orthorhombic InGa$_2$N$_3$ (010) (Imm2, No. 44), film thickness 20.0 Å
functional: GGA-PBE
ionization potential: 5.81 eV

SnSiGe2 (R3m), In substituting for Si (site 2 of 2), 1 in 8
functional: GGA-PBEsol
D(E) averaged from about 0.4 eV below to about 0.4 eV above E$_F$: 0.121 states/eV per atom

α-CsCl (Pm-3m, No. 221)
functional: GGA-PBEsol
bulk modulus K: 19 GPa
experiment: bulk modulus 17.3 GPa (CsCl structure, 300 K)

anhydrite (CaSO4) (Cmcm), (100) surface, 10.5 Å film
functional: DFT-LDA
E$_{vac}$ − E$_{CBM}$: 2.15 eV

tetragonal TiCo (P4/mmm, No. 123)
functional: MEAM (force field)
remark: doubtful: the cell and its end members may not have kept one structure
ΔH$_{mix}$ from the Fm-3m end members Ti and Co: -453.0 meV atom⁻¹

trigonal ordered GaP$_{0.25}$As$_{0.75}$ (P3m1, No. 156), indium atom occupying a gallium lattice site (site 3 of 4), 1 in every 16 substituted
functional: GGA-PBE
a-axis length: 4.030 Å
c-axis lattice parameter: 13.27 Å
mean dopant–neighbour distance over the 4 closest atoms: 2.582 Å
relative change in mean atomic volume: 1.514 %

orthorhombic Cu$_2$MnGeS$_4$ (Pmn2$_1$, No. 31)
functional: DFT-LDA
remark: doubtful: the gap is so narrow that the bands may be inverted
harmonic mean of the directional hole effective masses: 0.385 m_0

rhombohedral FeCoSi$_4$ (R-3m, No. 166)
functional: MACE-MPA-0 (machine-learned potential)
atomic volume: 13.0 A^3/atom

rhombohedral PtTe (R-3m, No. 166), neutral vacancy on the platinum sublattice, simulation box of 28 atoms
functional: rev-vdW-DF2
average displacement of first-nearest-neighbor atoms away from the defect site: -0.266 Å
greatest distance moved by any host atom: 0.369 Å

monoclinic Ag$_2$Cu$_3$Al$_5$ (010) (C2/m, No. 12), film thickness 6.2 Å
functional: revPBE+D3(BJ)
D(E) averaged from about 0.2 eV below to about 0.2 eV above E$_F$: 0.378 states/eV per atom

orthorhombic Si$_4$C$_3$Ge (Amm2, No. 38), arsenic atom occupying a germanium lattice site, 1 in every 4 substituted
functional: DFT-LDA
remark: doubtful: it includes the strain energy of another functional's geometry
substitutional energy: -0.43 eV

monoclinic Zr$_2$TiSSe$_5$ (Cm, No. 8), 2D sheet, 1 layer thick
functional: DFT-LDA
calculated bandgap energy: 0.00 eV